Q: What does r²SCAN give for MgRh2Si [No. 123]?
A: The incompressibility is 155 GPa.